## amorphous-phase InGaZnO4, O atom (bonded to 3 In; 3.40 Å from the defect) at interstitial H (charge +1; as a hydroxyl; nearest metals Zn at 2.4 Å, In at 2.7 Å, In at 2.9 Å, Zn at 2.9 Å and In at 2.9 Å)
LAK on r²SCAN geometries results
remark: such values missed their lab check; a learned potential made the glass; includes a lasting rearrangement of the glass
¹⁷O QCC (C_Q): 3.11 MHz